Simulation summary

Within r2SCAN+rVV10, the reaction Si-O + NH3 → Si-NH2 + H-O of one molecule with one Si-O bond in amorphous CaMgSi2O6 (at one 1.7 Å bond picked for a low transition state, with the attacked Si bonded to 5 O, and the leaving O to 2 Si at an angle of 126° to the bond) (remark: this method missed its lab check on reaction energies; a learned potential made the glass; other bonds change too; the search is unsure in glasses with a metal) is found to have a ΔGr (T = 25 °C, pi = 1 bar for every gas) of 0.50 eV, a ΔGr (T = 400 °C, pi = 1 bar for every gas) of 1.16 eV and a ΔGr (T = 900 °C, pi = 1 bar for every gas) of 1.99 eV.